formula & space group & theory & total (electronic + ionic) dielectric constant \\
\hline
Ba₂LuCuO₄ & P4/mmm, no. 123 & r2SCAN & 30 \\